Simulation summary

| Compound | Case | Theory | Remark | Result |
|---|---|---|---|---|
| O vacancy in the near-interface region of amorphous Al₂O₃ on (001)-oriented bixbyite In₂O₃ | 7.3 Å into the bixbyite In2O3 from interface 1, total charge +2, reaction: H in the O vacancy + H on a nearby anion → the vacancy + H2 | HISS + transition-state theory with a kT/h prefactor | one path at one site in one model; may include a change elsewhere in the stack; not checked against measurements | log₁₀ of the forward reaction rate (s⁻¹) including zero-point energy at 125 °C 3.5; log₁₀ of the forward reaction rate (s⁻¹) including zero-point energy at 400 °C 7.6 |
| regular network Ga-O bond near the interface of a-InGa₃Zn₂O₈ with an a-HfO₂ overlayer | 1.6 Å into the amorphous InGa3Zn2O8 from interface 2, total charge 0, reaction: Ga-O + H2O → Ga-OH + H-O | r²SCAN + transition-state theory with a kT/h prefactor | one path at one site in one model; not checked against measurements | log₁₀ of the forward reaction rate (s⁻¹) including zero-point energy at 125 °C -15.9; log₁₀ of the forward reaction rate (s⁻¹) including zero-point energy at 400 °C -3.9; log10 kr (s⁻¹, ZPE-corrected, T = 125 °C) -14.4; log10 kr (s⁻¹, ZPE-corrected, T = 400 °C) -3.0 |
| N DB with three Ga back bonds near the Si₃N₄/GaN interfaces on the polar faces | 0.8 Å into the GaN from interface 2, the N face, (000-1), of GaN against Si3N4, total charge 0, reaction: N-H → bare N + H on a nearby anion | HSE06 + transition-state theory with a kT/h prefactor | one path at one site in one model; not checked against measurements | log₁₀ of the forward reaction rate (s⁻¹) including zero-point energy at 125 °C 4.7; log₁₀ of the forward reaction rate (s⁻¹) including zero-point energy at 400 °C 8.3; log10 kr (s⁻¹, ZPE-corrected, T = 125 °C) 6.3; log10 kr (s⁻¹, ZPE-corrected, T = 400 °C) 9.2 |
| •Si≡O3 defect near the SiO₂/Si(110) interface | 4.3 Å into the amorphous SiO2 from interface 2, total charge 0, reaction: Si• + HF → Si-F + H | HSE06 + transition-state theory with a kT/h prefactor | one path at one site in one model; the released atom ends up bonded, not free; may include a change elsewhere in the stack; the reactants have a lower arrangement; not checked against measurements | log₁₀ of the forward reaction rate (s⁻¹) including zero-point energy at 125 °C 8.6; log₁₀ of the forward reaction rate (s⁻¹) including zero-point energy at 400 °C 10.6 |